DFT-PBEsol predicts that Cu2TeY2 (P-6m2, #187) has a calculated energy band gap of 0.00 eV. OFR2 gives Ta3MoW2Al2 (I4mm) a calculated energy band gap of 0.00 eV.